Calculated properties

## amorphous SiO2 with 4.1 OH per nm², reaction [C4H9O3P]H* + Hf(NEtMe)4 → [C4H9O3P]Hf(NEtMe)3* + HNEtMe (Hf(NEtMe)4 = tetrakis(ethylmethylamido)hafnium) at a full inhibitor layer of butylphosphonic acid (bound by BuPO3H2 + OH* → PC4H10O3* + H2O; 3.4 per nm²), less one molecule per cell,, 1.45 nm² cell, gas at 10 Pa
transition-state theory on optB88-vdW//r2SCAN+rVV10 results
remark: not checked against measurements; a chelated product may be lower; an upper limit; one patch of a glass that a learned potential made; the slab has a lower form; with estimated vibrations
log10(net TOF / s⁻¹) at 150 °C, without competing reactions: 4.1
log10(net TOF / s⁻¹) at 250 °C, without competing reactions: 4.1
log10(net TOF / s⁻¹) at 350 °C, without competing reactions: 4.0

## bare Ru(0001), reaction Ru(EtCp)(NC4H4) → C11H12NRu* + H* (by C-H scission; Ru(EtCp)(NC4H4) = (ethylcyclopentadienyl)(pyrrolyl)ruthenium) at a full inhibitor layer of aniline (bound by aniline → C6H6N* + ½ H2; 1.9 per nm²), 1.57 nm² cell, gas at 10 Pa
transition-state theory on rev-vdW-DF2//r2SCAN+rVV10 results
remark: not checked against measurements; a spectator ligand has slipped on or left its metal; assumes that the H is carried off; no path to this product was searched; the inhibitors move aside, over an unknown barrier; with estimated vibrations
log10(net TOF / s⁻¹) at 150 °C, without competing reactions: 4.1
log10(net TOF / s⁻¹) at 250 °C, without competing reactions: 4.2
log10(net TOF / s⁻¹) at 350 °C, without competing reactions: 4.1

## clean TiN(100), reaction Ru(EtCp)2 → C14H17Ru* + H* (by C-H scission, on the surface's metal atoms; Ru(EtCp)2 = bis(ethylcyclopentadienyl)ruthenium) at a full inhibitor layer of N,N-dimethylaniline (bound by PhNMe2 → C8H10N* + ½ H2; 2.2 per nm²), 1.78 nm² periodic slab, gas held at 10 Pa
transition-state theory on r2SCAN+rVV10 results
remark: not checked against measurements; a higher saddle may lie on the way; assumes that the H is carried off; its electronic state is in doubt; with estimated vibrations
log10(net TOF / s⁻¹) at 150 °C, without competing reactions: -26.8
log10(net TOF / s⁻¹) at 250 °C, without competing reactions: -21.9
log10(net TOF / s⁻¹) at 350 °C, without competing reactions: -18.5

## non-crystalline HfO2 with 6.7 surface OH groups per square nanometer, reaction O-H* + Ru(tmm)(CO)3 → O-Ru(CO)3(tmm·H)* (Ru(tmm)(CO)3 = tricarbonyl(trimethylenemethane)ruthenium), 1.19 nm² periodic slab, gas held at 10 Pa
transition-state theory on optB88-vdW//r2SCAN+rVV10 results
remark: r2SCAN+rVV10 missed its lab check on sticking probabilities; one patch of a glass that a learned potential made; the product can fall back, so it assumes a further step that takes 1 s
log10(net TOF / s⁻¹) at 150 °C, without competing reactions: -7.2
log10(net TOF / s⁻¹) at 250 °C, without competing reactions: -8.6
log10(net TOF / s⁻¹) at 350 °C, without competing reactions: -9.5
log10(net TOF / s⁻¹) at 450 °C, without competing reactions: -10.2